Calculated properties

HISS predicts that Fe replacing Ga, with added H, close to the interface of the a-SiO2/a-InGaZnO4 heterostructure, model no. 2 (in the amorphous InGaZnO4, 4.1 Å away from interface 1) (remark: one site in one model; not checked against measurements) has a passivation reaction energy (negative if exothermic) exchanging atoms with H2 molecules (Fermi level at mid-gap of amorphous InGaZnO4) of -2.01 eV.

HISS gives missing O atom with 2 H atoms added, near the boundary of amorphous Al2O3 on amorphous In3GaZn2O8 (in the amorphous In3GaZn2O8, 2.6 Å away from interface 1) (remark: one site in one model; the defect moves or rebonds away from this site; a lower structure may be missing; the passivant doesn't stay bonded at the defect; an unsure charge correction; not checked against measurements) a passivation reaction energy (negative if exothermic) exchanging atoms with H2 molecules (Fermi level at mid-gap of amorphous In3GaZn2O8) of -3.44 eV.

DFT-r2SCAN predicts that an N dangling bond (backed by two Si) with added H near the interface of Si2N2O on Si(001) (0.4 Å into the amorphous Si2N2O from interface 1) (remark: one site in one model; the defect moves or rebonds away from this site; a lower structure may be missing; not checked against measurements) has a passivation reaction energy (negative if exothermic) exchanging atoms with H2 molecules (Fermi level at mid-gap of Si) of -0.64 eV.

DFT-r2SCAN predicts that an N dangling bond (backed by three Ga) with added H near the interface of Al2O3 on Al0.25Ga0.75N(0001) (in the Al0.25Ga0.75N, 1.2 Å away from interface 2 with Al2O3, nitrogen face (000-1)) (remark: one site in one model; a lower structure may be missing; not checked against measurements) has a passivation reaction energy (negative if exothermic) exchanging atoms with H2 molecules (Fermi level at mid-gap of Al0.25Ga0.75N) of -1.98 eV.